DFT results

- Rb₂MnHgCl₆ [Fm3̄m]: GGA-PBEsol (remark: not the ground state) incompressibility 36 GPa
- NbIr₃ (101̄0) [P6₃/mmc], 9.6 Å thick film: LDA computed bandgap 0.00 eV
- TiCoAl (0 0 1) [Cmcm], 10.0 Å thick film: optB86b-vdW average DOS within approximately ±0.2 eV of the Fermi level 0.933 states/eV per atom
- Sn₃CuO₄ [Amm2]: r2SCAN+rVV10 V/N 16.9 Å3/atom
- Cs₄SrSn₃Se₉ [R3], neutral Cs vacancy (8-fold site), 34-atom supercell: GGA-PBEsol total spin moment ms of the cell 1 μ_B, largest on-site spin moment 0.139 μ_B
- MoWIr₄Al₂ [P4/mmm]: r²SCAN V/N 14.2 Å3/atom
- Ga₃B₅In₄P₈As₄ [C2]: r²SCAN ΔH_mix relative to Ga₂InP₂As (Pmm2) and B₂InP₂As (Pmm2) 38.25 meV/atom
- Ag₃Br₂Cl₂ [P1̄]: vdW-DF2 heat of formation -0.70 eV per atom